First-principles data

LuAlSi₂O₇ (space group C2/c), same cell size and shape as LuScSi₂O₇ by r2SCAN meta-GGA -> hole mass (harmonic mean over directions) 2.352 m_e
Al2AsSb (space group Pmn21), -1.5% uniaxial strain along [010] by DFT (PBEsol) -> hole mass (harmonic mean over directions) 0.321 m_e, energy relative to the unstrained cell 1.722 meV/atom, uniaxial stress, positive in tension -1.400 GPa
CdZnSSe (space group R3m) by DFT (PBEsol) -> hole mass (harmonic mean over directions) 0.239 m_e
SrHfO₂ (space group R3m) by DFT (PBEsol) (remark: doubtful) -> hole mass (harmonic mean over directions) 1.485 m_e
Ca₂ScNbO₆ (space group Pmm2) by DFT (PBE) (remark: doubtful) -> hole mass (harmonic mean over directions) 1.639 m_e
SnSi₃O₈ (space group C2/m) by vdW-DF-C09 -> hole mass (harmonic mean over directions) 1.325 m_e
Sr₂HfTiO₆ (space group Amm2), -2% (001) biaxial strain by DFT (PBE) (remark: doubtful) -> hole mass (harmonic mean over directions) 1.465 m_e
Li2TaNbO6 (space group R3), -1% uniaxial strain along [0001] by DFT (PBEsol) -> hole mass (harmonic mean over directions) 2.232 m_e, energy relative to the unstrained cell 0.720 meV/atom, uniaxial stress, positive in tension -2.123 GPa
Sn2SSe3 (space group P-3m1), +1% biaxial strain in the (0001) plane, other dimensions held by GLLB-SC -> hole mass (harmonic mean over directions) 0.694 m_e
elpasolite Cs₂NaYCl₆ by DFT (PBE) (remark: doubtful) -> hole mass (harmonic mean over directions) 1.961 m_e
Cd2AlIn3O8 (space group R-3m), +3.6% biaxial strain in the (0001) plane, other dimensions held by DFT-LDA (remark: doubtful) -> hole mass (harmonic mean over directions) 1.738 m_e
MgCd3Zn2S6 (space group P3m1) by r2SCAN meta-GGA -> hole mass (harmonic mean over directions) 0.517 m_e
MgCdZn₂O₄ (space group P4̄2m) by DFT (PBEsol) -> hole mass (harmonic mean over directions) 0.440 m_e
InGaO₃ (space group P6₃/mmc), +1.6% biaxial (0001) strain at constant perpendicular cell length by DFT-LDA -> hole mass (harmonic mean over directions) 1.542 m_e, energy relative to the unstrained cell 8.008 meV/atom, mean in-plane stress, positive in tension 6.884 GPa
Sc₃InN₄ (space group R3̄m) by DFT (PBEsol) -> hole mass (harmonic mean over directions) 0.388 m_e
α-Hg₂MoO₄, uniaxial ε_[001] = +2.4%, ε⊥ = 0 by r²SCAN+rVV10 -> hole mass (harmonic mean over directions) 0.580 m_e, energy relative to the unstrained cell 2.738 meV/atom, uniaxial stress, positive in tension 2.607 GPa